DFT results

- 4H-SiC/amorphous SiO2 interface: r2SCAN with hybrid band edges (remark: a learned potential made the glass) hole barrier 3.52 eV; vs measured: the interface of SiO2 with SiC (4H): valence band offset = 2.9 eV (SiC's edge is the higher, (0001) face, internal photoemission)
- LaOBr(001) grown on BaSnO3(100): r2SCAN+rVV10 with HSE06 band edges valence offset (film less substrate) -1.86 eV, conduction offset (film less substrate) 0.580 eV
- SrS(100) deposited on CsBr(100): r2SCAN+rVV10 work of separation 0.292 J/m², shortest distance across 3.08 Å, interface dipole -0.176 eV
- WSi2 on ZnS(110): r2SCAN with HSE06 band edges (remark: this method failed a lab check: a barrier's change between two contacts on one III–V crystal; this method failed a lab check: a barrier's change between two nitrides or other such compounds on Si or Ge) electron barrier 1.47 eV, hole barrier 1.88 eV
- MoC(10-10) deposited on In2O3(110): r2SCAN+rVV10 (remark: this method failed a lab check: work of separation) work of separation 1.94 J/m²
- La2SiO5(100) deposited on Ba3SiO5(001): r2SCAN+rVV10 work of separation 1.30 J/m², shortest distance across 2.19 Å, interface dipole 1.29 eV
- Sc2NbWC3H [R-3m, No. 166]: DFT (r2SCAN) formation energy -0.65 eV per atom
- SrZnO2(101) grown on InSb(100): r2SCAN+rVV10 with HSE06 band edges valence offset (film less substrate) -2.58 eV
- SnSe(100) (Pnma) deposited on TlF(100): r2SCAN+rVV10 work of separation 0.318 J/m², shortest distance across 3.44 Å, interface dipole 0.228 eV
- Cr(110)/tetragonal zirconia-structured HfO2(101) stack: r2SCAN+rVV10 with HSE06 band edges electron barrier 2.00 eV
- V8N(100) on a GaSb(100) substrate, lattice match 2: r2SCAN+rVV10 with HSE06 band edges (remark: this method failed a lab check: a barrier's change between two metals on one substrate) electron barrier 0.340 eV, hole barrier 0.275 eV
- Ni2Si(001) on a TeO2(100) substrate: r2SCAN+rVV10 with HSE06 band edges (remark: this method failed a lab check: a barrier's change between two metals on one substrate) electron barrier 2.20 eV, hole barrier 1.92 eV
- Pt(111) deposited on Si(111): r2SCAN+rVV10 shortest distance across 2.30 Å, interface dipole 0.857 eV
- LuScO3 (lutetium scandate) [P6_3cm, No. 185]: DFT (r2SCAN) bulk modulus 168 GPa
- NaMgF3(010) grown on BaCO3(101), lattice match 2: r2SCAN+rVV10 with HSE06 band edges valence offset (film less substrate) -2.06 eV, conduction offset (film less substrate) 1.28 eV
- HgF2(110) deposited on orthorhombic CaSnO3(010), lattice match 4: r2SCAN+rVV10 work of separation 1.73 J/m², shortest distance across 2.02 Å, interface dipole -0.0761 eV
- Rb2PtCl6(110) deposited on Lu2Ti2O7(110): r2SCAN+rVV10 work of separation 0.571 J/m², shortest distance across 2.84 Å, interface dipole 0.232 eV
- Fd-3m Ti2C(110) on Pm-3m BaZrO3(110), fit 2: r2SCAN+rVV10 shortest distance across 2.10 Å, interface dipole 1.12 eV
- ScS(100) deposited on ZrC(100): r2SCAN+rVV10 work of separation 1.16 J/m², shortest distance across 2.30 Å, contact potential -1.17 eV
- KF(100) deposited on Sc2S3(001): r2SCAN+rVV10 work of separation 0.678 J/m², shortest distance across 2.00 Å, interface dipole -2.53 eV
- trigonal La2O3(0001) grown on BaZnO2(10-10): r2SCAN+rVV10 with HSE06 band edges valence offset (film less substrate) -0.466 eV, conduction offset (film less substrate) 0.828 eV
- F-43m BN(100) on Pnma CaZrO3(010): r2SCAN+rVV10 with HSE06 band edges valence offset (film less substrate) 2.26 eV, conduction offset (film less substrate) 2.42 eV
- SrS(100) grown on Sr2Si(001): r2SCAN+rVV10 with HSE06 band edges valence offset (film less substrate) -2.79 eV, conduction offset (film less substrate) -0.169 eV
- Hf2Te [C2/m]: DFT (r2SCAN) bulk modulus 85 GPa